Compound & Symmetry & Functional & net magnetic moment μ [Bohr magnetons per atom] \\
\hline
Y2CaTe4 & P2/m, #10 & r2SCAN & 0.00 \\
Sn2CuAs3 & Cc, #9 & PBEsol & 0.00 \\
Sc2Sr3O6 & I4/mmm, #139 & r2SCAN & 0.00 \\
TaLaCa2O6 & Pc, #7 & r2SCAN & 0.00 \\
YAuO3 & Pbcm & r2SCAN & 0.00 \\
Cu2Sr4O7 & P21/c, #14 & r2SCAN+rVV10 & 0.00 \\
Ta4C3 & C2/m & r2SCAN & 0.00 \\
GaAuTeS & Cc, #9 & r2SCAN+rVV10 & 0.00 \\